Simulation summary

compound	symmetry	system	theory	remark	result
a stack of MoS2, WS2 and MoS2 (bottom to top) in AbA CaC AbA stacking	-	sites lettered from the bottom, anions in capitals, strained to a common lattice	r2SCAN+rVV10	not checked against measurements	electron transfer upward from layer 1 to layer 2 -2.74 ×10¹² cm⁻²; electron transfer upward from layer 2 to layer 3 2.74 ×10¹² cm⁻²
isolated slab with 6 metal-atom layers built from bulk ferroelectric Pca21 HfO2 in the (111) orientation	-	uncapped clean surfaces, c-axis polar	r2SCAN+rVV10	not checked against measurements	effective coordination number in cation layer 1 (counted from the polarization's positive face) 5.6; effective coordination number in cation layer 2 (counted from the polarization's positive face) 6.7; effective coordination number in cation layer 3 (counted from the polarization's positive face) 6.6; effective coordination number in cation layer 4 (counted from the polarization's positive face) 6.6; effective coordination number in cation layer 5 (counted from the polarization's positive face) 6.7; effective coordination number in cation layer 6 (counted from the polarization's positive face) 5.7
Sc5Rh2In4	Pbam	r2SCAN structure, axes c < a < b	PBEsol + Boltzmann transport with a constant mean free path	the same calculation in r2SCAN missed its lab check; a component's sign depends on the scattering that is assumed; so anisotropic that a polycrystal's value can lie far from the mean	ordinary weak-field Hall coefficient at 295 K (negative if electron-like) (field along a) -0.801 ×10⁻¹⁰ m³/C; ordinary weak-field Hall coefficient at 295 K (negative if electron-like) (field along b) 1.10 ×10⁻¹⁰ m³/C; ordinary weak-field Hall coefficient at 295 K (negative if electron-like) (field along c) -5.68 ×10⁻¹⁰ m³/C; ordinary weak-field Hall coefficient at 295 K (negative if electron-like) (averaged over directions) -1.79 ×10⁻¹⁰ m³/C
O-covered Mo(110) (3.6 O atoms per nm² on the terrace)	-	etch step *MoO2 + *O → MoO3(g) (the Mo is an adatom, and takes O from the terrace), in-plane supercell area: 1.12 nm2	rev-vdW-DF2//r2SCAN+rVV10	not checked against measurements; a lower path may exist; its electronic state is in doubt	activation barrier 1.30 eV; reverse barrier (from an intermediate) 0.38 eV; overall barrier (largest rise from any state to a later one, desorption included) 6.86 eV
surface obtained from bare rutile TiO2(110) by removing 3.5 O per nm² and incorporating 2 Br for every O lost	-	removal of one surface atom as TiBr4(g), in-plane supercell area: 1.15 nm2	r2SCAN+rVV10	not checked against measurements; an upper bound; sensitive to the slab's thickness	removal energy (at the easiest site found, with any ligands taken from the surface) 2.72 eV
the gas-phase dissociative electron attachment e⁻ + SiI3 → SiI2⁻ + I	-	-	PBE0-D3(BJ)//ωB97X-D3(BJ)	not checked against measurements	thermochemical threshold energy at 0 K -0.09 eV
F at an interstitial site in amorphous InGaZnO4 formed by cooling at 270 K/ps	-	site where it relaxes to a fluoride ion in the -1 charge state, F coordinated to two Zn (2.02, 2.16 Å) and one In (2.22 Å), Fermi level at the CBM, referenced to ½F2	HISS	a learned potential made the glass; not checked against measurements; one site in one model	formation energy (charge -1) -3.62 eV
O vacancy in the interfacial region of orthorhombic Hf0.5Zr0.5O2(100) on amorphous SiO2	-	site 5.7 Å inside orthorhombic Hf0.5Zr0.5O2, counted from interface 2, coordinated to 2 Hf and 1 Zr	hybrid DFT (HSE06)	one site in one model; shallow levels aren't counted; the defect moves or rebonds away from this site	stable charge with the Fermi level at the VBM of orthorhombic Hf0.5Zr0.5O2 2 e; stable charge with the Fermi level at the CBM of orthorhombic Hf0.5Zr0.5O2 -2 e
graphite(0001) surface	-	one impact of a neutral 48 eV Ar atom, incident along the normal, aimed at a point 0.1 Å from the highest C atom, on a line that passes 0.10 Å from C at the top and 1.36 Å from C at the top, slab at 0 K, at the moment of the greatest force on the projectile	DFT (r2SCAN)	not checked against measurements; one trajectory, not a mean	potential energy (relative to the slab at rest and the projectile far away) 21.99 eV
interstitial F in amorphous In-Ga-Zn oxide (In:Ga:Zn = 5:1:3)	-	at a site where it rests at charge -1 as a fluoride ion, with F bonded to In at 2.16 Å, In at 2.23 Å, Zn at 2.30 Å, Fermi level at the conduction band minimum, against ½F2	DD-PBE0	a learned potential made the glass; not checked against measurements; one site in one model	formation energy (charge -1) -3.48 eV
amorphous SiO2 with 4.1 OH per nm²	-	reaction O-H* + Hf(NMe2)4 → O-Hf(NMe2)3* + HNMe2 (Hf(NMe2)4 = tetrakis(dimethylamido)hafnium) at a full inhibitor layer of 1,2,4-triazole (bound by triazole + OH* → C2H2N3* + H2O; 3.4 per nm²), 1.45 nm² cell, gas at 10 Pa	transition-state theory on ωB97M-V//r2SCAN+rVV10	not checked against measurements; a higher saddle may lie on the way; an unconfirmed saddle; one patch of a glass that a learned potential made; other bonds change too; the slab has a lower form; with estimated vibrations	log10 of the net rate per site in s⁻¹, ignoring competing reactions (150 °C) -1.7; log10 of the net rate per site in s⁻¹, ignoring competing reactions (250 °C) -2.3; log10 of the net rate per site in s⁻¹, ignoring competing reactions (350 °C) -2.7
gas-phase reaction Zn(OtBu)2 + H2O → Zn(OH)(OtBu) + tBuOH	-	-	CCSD(T)//PBE0-D3(BJ)	not checked against measurements	reaction enthalpy at 298 K 9.1 kJ/mol
(0001) surface of AlN with 3/4 of the first-layer aluminum atoms bonded to NH2 and 1/4 to NH3	-	etch step *Al + *NH2 + HF(g) + NH3(g) → *Al-F + NH3(g) + NH3(g) (HF turning NH2 into NH3, with NH3 as the proton's relay), lateral cell size: 1.00 nm²	transition-state theory on rev-vdW-DF2//r2SCAN+rVV10	not checked against measurements; the polar slab has an unscreened field	log10 of the rate constant of crossing the barrier in s⁻¹ (from the adsorbed state, 25 °C) -14.8; log10 of the rate constant of crossing the barrier in s⁻¹ (from the adsorbed state, 250 °C) -3.4; log10 of the rate constant of crossing the barrier in s⁻¹ (from the adsorbed state, 600 °C) 2.6
clean Y2O3(111) (bixbyite, space group Ia-3)	-	Cl atom (bonded to 3 Y of the surface) of reacted MoO2Cl2 (split into ClMoO2 (on O and Y) and Cl (on Y)), coverage = 0.52/nm2	HSE06 ΔSCF on r2SCAN+rVV10 geometries	not checked against measurements; other products may be lower	core-level Cl 2p3/2 binding-energy shift (relative to Cl bonded to Mo in gaseous MoO2Cl2) -3.42 eV
defect of charge +2 consisting of holes self-trapped as a peroxide in an amorphous oxide of indium, gallium and zinc in the atomic ratio 1:1:2	-	on atoms within a few Å of an O site at the top of the valence band, originally bonded to Ga at 1.82 Å, Zn at 1.90 Å, Zn at 2.03 Å, Zn at 2.22 Å, Fermi level at the conduction band minimum, against the perfect film	DD-PBE0	a learned potential made the glass; not checked against measurements, and a related check on crystals missed; one site in one model	formation energy (charge +2) 4.47 eV
Ce-for-Hf substitution at the (100)-plane 180° ferroelectric domain wall in o-phase (Pca2_1) HfO2	-	defect at (0, 0, 0) of the nonpolar prototype cell, charge state 0, one per 51 Å² of a wall that preserves the tetragonal pattern and polar-layer registry	r2SCAN+rVV10	not checked against measurements; the fixed cell favours places midway through a step	binding energy to the wall (positive if they attract) 0.105 eV
aqueous Si–N cleavage of the SiF3-NHSiH3 cluster model of SiN_x with water as the reactant and NH3 as the promoter	-	with 3 extra explicit water molecules and 1 M etchant, via an associative route	r2SCAN-D4/SMD//B3LYP-D4	this method missed its lab check	Gibbs energy of the product complex relative to the separated reactants (25 °C) -70.4 kJ/mol
the reaction CHCHCHCO* → CCHCHCO* + H* on Ru(0001)	-	-	rev-vdW-DF2	-	C-H distance in the transition state (breaking bond) 1.59 Å; magnitude of the transition state's imaginary frequency (rigid slab) 802 cm-1; net Bader charge on the adsorbate in the transition state -1.05 e; zero-point correction to the forward barrier -0.11 eV
Rh	Fm-3m, #225	carbon interstitial at an intrinsic-type stacking fault with (111) fault plane	DFT (r2SCAN)	-	Bader charge of C (on the lowest site in the fault) -0.59 e; distance from C to its nearest atom (on the lowest site in the fault) 1.985 Å; Bader charge of C (far from the fault) -0.59 e; distance from C to its nearest atom (far from the fault) 1.999 Å; relaxation volume (far from the fault) 8.2 Å³
β-Si3N4	P63/m	Sb on Si's site, net spin 1 μB at charge 0 and 0 μB at charge -1, in a metastable form at charge -1	hybrid DFT (HSE06)	one charge is never the lowest (negative U); such values missed their lab check	relaxation energy (charge 0, from the geometry of charge -1) 1.12 eV; Huang Rhys factor (charge 0, from the geometry of charge -1) 31; effective phonon energy (charge 0, along the 0/-1 configuration coordinate) 31 meV; relaxation energy (charge -1, from the geometry of charge 0) 1.16 eV; Huang Rhys factor (charge -1, from the geometry of charge 0) 27; effective phonon energy (charge -1, along the 0/-1 configuration coordinate) 38 meV
elementary step SiH2N(CH3)2* + * → N(CH3)2* + SiH2* on Si-terminated TiSi2(111) in the C54 phase	-	-	harmonic transition-state theory on rev-vdW-DF2	this method missed its lab check on barriers	log10 of the forward rate constant in s⁻¹ (200 °C) 6.8; log10 of the forward rate constant in s⁻¹ (300 °C) 8.0; log10 of the forward rate constant in s⁻¹ (400 °C) 8.9; log10 of the backward rate constant in s⁻¹ (300 °C, per site at unit coverages) 9.9
initially bare amorphous Al2O3, after adsorbing 7.2 HF per nm²	-	removal of one surface atom as H2O(g), 1.11 nm² cell	r2SCAN+rVV10	not checked against measurements; a rebuilt layer, which a real surface needn't reach; an upper bound; one patch of a glass that a learned potential made	removal energy (at the easiest site found, with any ligands taken from the surface) 2.28 eV
In-doped rutile TiO2 with 2 In replacing Ti and 1 O vacancy per 12 formula units	-	lowest arrangement found, stress-free, space group Pm, the ideal rutile cell's axes a ≤ b, single domain at 0 K and fixed strain	r2SCAN+rVV10 with PBEsol's Born charges and ε∞	this method missed its lab check; the rutile cell can't hold a distortion that may lower it; seems to include a switch that may be irreversible; the cell is polar, so this may be a frozen ferroelectric's response; undoped rutile TiO2 comes out much too soft	permittivity between fields of ±1 MV/cm (along c) 132; polarization induced by 1 MV/cm (along c, in the stiffer sense) 5.31 μC/cm²; energy density stored at 1 MV/cm (along c, in the stiffer sense) 2.50 J/cm³; polarization induced by 1 MV/cm (along c, in the softer sense) 17.91 μC/cm²; energy density stored at 1 MV/cm (along c, in the softer sense) 8.06 J/cm³
GaAs	F-43m, #216	Ga-core undissociated 60° dislocation with C on the As site,, Burgers vector 1/2⟨110⟩, line along ⟨110⟩, glide plane (111), core structure: glide set, with a 5/7 ring and a single period, one defect per 16.0 Å of line	DFT (r2SCAN)	-	distance from C to its nearest atom (at the core, charge -1) 1.98 Å; Löwdin charge of C (at the core, charge -1) -0.78 e; distance of its best site from the core's centre (charge -1) 3.3 Å; excess Voronoi volume of its best site in the clean core (charge -1) -5.9 %